RaLaSiO₂N₂H [Pnma]
functional: r2SCAN+rVV10
V/N: 13.6 Å3/atom